DFT results

Q: What does DD-PBE0 on HSE06 geometries give for Al on Si's site next to S on Si's site in diamond cubic Si (Fd-3m) (charge 0, spin 1/2, about Cs symmetry, nucleus: Si with 4 Si at 2.35 to 2.36 Å, 3.65 Å from the atom with the most spin, mean of 2 alike)?
A: The net spin within the atom's Voronoi cell is 0.026 electrons.